Computed values

| Compound | Symmetry | Case | Method | Remark | Result |
|---|---|---|---|---|---|
| PbSn2Te3 | Immm | (100) surface, 9.0 Å film | GGA-PBEsol | - | valence band maximum below the vacuum level 4.48 eV |
| Au5 Pd2 Zn1 | Pbam | neutral Au on the Pd site, 32-atom cell | HSE06 | - | density of states N(E) averaged over approximately EF ± 0.4 eV 0.210 states/eV per atom |
| Pd3Te4 | C2/m | neutral Pd vacancy (8-fold site), 28-atom cell | r²SCAN | - | mean outward relaxation of the nearest neighbours around the defect -0.059 angstrom; maximum atomic displacement in the host lattice 0.138 angstrom |
| Bi2 F8 Zn1 (010) | C2/m | 11.0 Å film | r²SCAN | - | electron affinity (EA) 2.93 eV |
| Heusler TiPd2Al (110) | - | 15.3 Å film | SOGGA | - | density of states N(E) averaged over approximately EF ± 0.2 eV 0.755 states/eV per atom |
| In2 Ir1 O6 (001) | Pnnm | 8.7 Å film | r²SCAN+D3(BJ) | - | surface energy γ 1.66 J/m^2 |
| Fe2 Ru1 Sn3 | Imma | - | PET-OMat-S (machine-learned potential) | - | mean atomic volume 18.7 A^3/atom |
| Ge1 Si2 Sn1 | R-3m | Co incorporated on the Si sublattice (next to 3 Ge and 1 Sn), 1 in 16 | MS-B86bl | doubtful: it includes the strain energy of another functional's geometry | substitution energy E_sub 1.59 eV |